Calculated properties

compound & system & theory & mean outward relaxation of the nearest neighbours around the defect [Å] & greatest distance moved by any host atom [Å] \\
\hline
zincblende cadmium telluride & Vac_Cd⁰, simulation box of 32 atoms & GGA-PBEsol & -0.291 & 0.291 \\